| Formula | Space group | Case | Theory | Calculated HOMO-LUMO energy gap ΔE$_{HL}$ [eV] |
|---|---|---|---|---|
| monoclinic Bi1 In1 Sb2 Te6 | Cm, monoclinic | Te-site I (site 3 of 6), 1 in 18 | r2SCAN+D3(BJ) | 0.000 |